- Ru3Ir2Co in C2/m, +1% biaxial strain in the (100) plane: PBEsol magnetic moment per atom 0.10 μB/atom
- KLiMn$_{3}$O$_{6}$ (potassium lithium manganese oxide) in C2, external pressure of 8 GPa: PBE+U magnetic moment per atom 0.27 μB/atom